According to r2SCAN, orthorhombic Ga4NP2As [Amm2, #38] (at 8 GPa) has a density of states within about 0.2 eV of the Fermi level of 0.063 states/eV per atom.
At the PBE level, trigonal GaAlNAs [P3m1, #156] (on the lattice of GaAlNP) (remark: doubtful) shows a density of states within about 0.2 eV of the Fermi level of 0.124 states/eV per atom.
At the LDA level, zinc-blende indium bismuthide (-2.4% biaxial strain in the (110) plane, other dimensions held) (remark: doubtful) shows a density of states within about 0.2 eV of the Fermi level of 0.121 states/eV per atom.
According to LDA, WTiO4 [Cmmm] (+3% biaxial strain in the (010) plane) has a density of states within about 0.2 eV of the Fermi level of 0.674 states/eV per atom.
According to PBE+SOC, trigonal HfTiMoN3 [P3m1, #156] has a density of states within about 0.2 eV of the Fermi level of 0.531 states/eV per atom.
At the rVV10 level, Ti2CS2 [I4/mmm] shows a density of states within about 0.2 eV of the Fermi level of 0.366 states/eV per atom.
According to LDA, rhombohedral copper gallium sulfide (CuGaS2) [R-3m, #166] (+3% biaxial strain in the (0001) plane, other dimensions held) has a density of states within about 0.2 eV of the Fermi level of 0.390 states/eV per atom, a mean Fermi velocity of 4.108 10⁵ m/s, an energy relative to the unstrained cell of 20.28 meV/atom and a mean in-plane stress, positive in tension of 6.578 GPa.
According to LDA, rhombohedral TiIn3O6 [R3, #146] has a density of states within about 0.2 eV of the Fermi level of 0.378 states/eV per atom and a largest spin moment on one atom of 0.000 μB.
At the PBE level, orthorhombic IrCoAl4 [Cmmm, #65] (+0.75% uniaxial strain along [100]) shows a density of states within about 0.2 eV of the Fermi level of 0.418 states/eV per atom.
According to PBEsol, orthorhombic Co2RhNi [Cmmm, #65] has a density of states within about 0.2 eV of the Fermi level of 1.242 states/eV per atom, a mean Fermi velocity of 3.096 10⁵ m/s, a spin polarisation near the Fermi level of -46.31 %, a largest spin moment on one atom of 1.625 μB, a Drude plasma energy (mean over directions) of 6.477 eV and a resistivity times mean free path, ρλ (mean over directions) of 5.157 10⁻¹⁶ Ω m².
At the LDA level, monoclinic TiTaC2 [C2/m, #12] shows a density of states within about 0.2 eV of the Fermi level of 0.297 states/eV per atom.
According to PBE, InVC2 [P3m1] (remark: doubtful) has a density of states within about 0.2 eV of the Fermi level of 0.325 states/eV per atom.
At the r2SCAN+rVV10 level, Ti2CTe2 [I4/mmm] shows a density of states within about 0.2 eV of the Fermi level of 0.727 states/eV per atom.
At the PBEsol level, orthorhombic HfTaV2Si4 [Pmmm, #47] (remark: doubtful: the average over energy may be far from the value at the Fermi level itself, and can even change the other way) shows a density of states within about 0.2 eV of the Fermi level of 0.588 states/eV per atom.
At the PBE level, epsilon-nickel nitride shows a density of states within about 0.2 eV of the Fermi level of 0.598 states/eV per atom.
According to rev-vdW-DF2, monoclinic tungsten diphosphide (WP2) [C2/m, #12] (+1.6% uniaxial strain along [010], other dimensions held) has a density of states within about 0.2 eV of the Fermi level of 0.326 states/eV per atom, an energy relative to the unstrained cell of 3.580 meV/atom and a uniaxial stress, positive in tension of 4.609 GPa.
At the MS2 level, L11 PtCu (+2% biaxial strain in the (0001) plane) shows a density of states within about 0.2 eV of the Fermi level of 0.513 states/eV per atom and a mean Fermi velocity of 6.330 10⁵ m/s.
At the rev-vdW-DF2 level, monoclinic SnWS4 [P2/m, #10] (on the lattice of SnWSe4) (remark: doubtful) shows a density of states within about 0.2 eV of the Fermi level of 0.206 states/eV per atom.
At the PBE level, orthorhombic HfVMn [Imma, #74] (+1% uniaxial strain along [001]) shows a density of states within about 0.2 eV of the Fermi level of 0.656 states/eV per atom, an energy relative to the unstrained cell of 0.714 meV/atom and a uniaxial stress, positive in tension of 1.552 GPa.
At the PBEsol level, tetragonal WGeSi [I4mm, #107] (+1.5% biaxial strain in the (001) plane) shows a density of states within about 0.2 eV of the Fermi level of 0.144 states/eV per atom, an energy relative to the unstrained cell of 9.098 meV/atom and a mean in-plane stress, positive in tension of 6.786 GPa.
At the PW91 level, cubic indium monotelluride (InTe) [Fm-3m, #225] (-3% uniaxial strain along [001]) shows a density of states within about 0.2 eV of the Fermi level of 0.500 states/eV per atom and a mean Fermi velocity of 8.895 10⁵ m/s.
At the LDA level, trigonal HgZnBiBr [P3m1, #156] (on the lattice of HgZnBiI) shows a density of states within about 0.2 eV of the Fermi level of 0.211 states/eV per atom and a mean Fermi velocity of 4.108 10⁵ m/s.
According to PBE, hexagonal VTaSe4 [P-6m2, #187] (-3% biaxial strain in the (0001) plane, other dimensions held) has a density of states within about 0.2 eV of the Fermi level of 0.607 states/eV per atom, a spin polarisation near the Fermi level of -10.73 % and a largest spin moment on one atom of 1.148 μB.
According to PBE, tetragonal Hf2Ge [I4/mcm, #140] (+1% biaxial strain in the (001) plane) has a density of states within about 0.2 eV of the Fermi level of 0.402 states/eV per atom and a mean in-plane stress, positive in tension of 2.657 GPa.
At the LDA level, tetragonal Ba2CuMoSe6 [I4/m, #87] (remark: doubtful: the average over energy may be far from the value at the Fermi level itself, and can even change the other way) shows a density of states within about 0.2 eV of the Fermi level of 0.508 states/eV per atom.
According to PBE, an ultrathin sheet of MoReTe4 has a density of states within about 0.2 eV of the Fermi level of 0.370 states/eV per atom.
According to PBE, Ga2Al2N2AsP [P2] (+0.5% biaxial strain in the (001) plane) (remark: doubtful) has a density of states within about 0.2 eV of the Fermi level of 0.102 states/eV per atom.
According to AM05, L12 TiPt3 (+2.4% biaxial strain in the (001) plane) has a density of states within about 0.2 eV of the Fermi level of 0.417 states/eV per atom, a mean Fermi velocity of 2.699 10⁵ m/s, an energy relative to the unstrained cell of 17.09 meV/atom and a mean in-plane stress, positive in tension of 7.447 GPa.
At the r2SCAN+D3(BJ)+SOC level, tetragonal ZrTa2N3 [I4/mmm, #139] shows a density of states within about 0.2 eV of the Fermi level of 0.358 states/eV per atom.
According to revPBE, CoNiSi4 [P4/mmm] has a density of states within about 0.2 eV of the Fermi level of 0.184 states/eV per atom.
According to LDA, orthorhombic ordered In0.5Ga0.5 [Aem2, #39] (+2.4% uniaxial strain along [001]) has a density of states within about 0.2 eV of the Fermi level of 0.211 states/eV per atom, an energy relative to the unstrained cell of 2.451 meV/atom and a uniaxial stress, positive in tension of 1.495 GPa.
According to r2SCAN, rhombohedral SbGa4P3As2 [R3m, #160] has a density of states within about 0.2 eV of the Fermi level of 0.215 states/eV per atom.